Computed values

## intermetallic TiAu4 (I4/m, tetragonal)
r2SCAN results
volumetric mass density: 16.32 g/cm3
formation energy ΔEcp relative to the most competing phases: -14 meV atom⁻¹
cohesive energy of the solid: 3.95 eV/atom
N(EF): 0.36 per eV per atom

## BaBr2O4 (C2/m)
r2SCAN results
ε∞: 3.49
min ω_opt(Γ): 47 cm⁻¹
highest optical phonon frequency for q → 0 including the nonanalytic term: 740 cm⁻¹

## KNaLuF5 (C2/m)
HSE06 results
theoretical direct band gap: 8.56 eV

## lithium palladium hydride (LiPdH) (Pmm2, orthorhombic)
r2SCAN results
V/N: 9.9 Å³/atom

## YAlC (Cmcm)
r2SCAN+rVV10 results
solar-weighted absorptance of a planar surface: 52 %
plasmonic quality factor −ε1/ε2 at 633 nm: 0.00
R(633 nm): 42 %
light transmittance τv of a layer of thickness 10 nm under daylight illumination: 30 %
reflectance contrast between polarisations at 633 nm: 3 points

## Ba2C6As (P-3m1), compare: mixture
BEEF-vdW against the same mixture results
ΔE vs. competing-phase mixture (BEEF-vdW): 3 meV atom⁻¹

## NaLa2TaO6 (P21/c)
r2SCAN results
volumetric mass density: 6.91 g/cm3
formation energy ΔEcp relative to the most competing phases: -5 meV atom⁻¹
cohesive energy of the solid: 6.75 eV/atom

## TlBiTi2O6 (I4mm)
HSE06 results
theoretical electronic band gap: 2.26 eV

## intermetallic ThPd5 (P-62m, hexagonal)
r2SCAN results
net spin moment: 0.00 μB per atom

## zirconium beryllium silicide (ZrBeSi) (I4_1md, tetragonal)
PBEsol, quasi-harmonic to first order results
PBEsol coefficient of linear thermal expansion (CLTE) at 300 K, averaged over the three axes: 7.1 ×10⁻⁶ K⁻¹
linear thermal expansivity α averaged from 300 K to 1000 K using the PBEsol functional: 8.4 ×10⁻⁶ K⁻¹
average Grüneisen parameter at 300 K (PBEsol): 1.36

## potassium graphitide (P6/mmm, hexagonal)
r2SCAN results
net spin moment: 0.00 μB per atom

## half-Heusler TaIrGe, element: Ge
r2SCAN, harmonic results
r2SCAN wavenumber of the lowest Γ-point optical phonon (negative when imaginary): 180 cm⁻¹
highest Γ-point phonon frequency without LO-TO splitting (r2SCAN): 208 cm⁻¹
ω_min at cell-doubling q-points (r2SCAN, negative if imaginary): 93 cm⁻¹
r2SCAN imaginary soft-mode frequency (most negative value, 0 if none): 0 cm⁻¹
r²SCAN maximum phonon frequency ω_max: 247 cm⁻¹
mode-averaged phonon frequency ω_avg from the r2SCAN meta-GGA: 169 cm⁻¹